According to PBEsol, Ge grain boundary diffusion along the Σ9 (221)[1-10] symmetric tilt boundary in fcc Au (remark: the same calculation in r2SCAN missed its lab check) has a vacancy-mediated migration barrier of substitutional Ge on Au sites along [1-10], as an Ge–vacancy pair of 0.24 eV, a vacancy-mediated migration barrier of substitutional Ge on Au sites along [11-4], as an Ge–vacancy pair of 0.37 eV and a Ge interstitial(cy) migration barrier along [1-10] of 0.45 eV.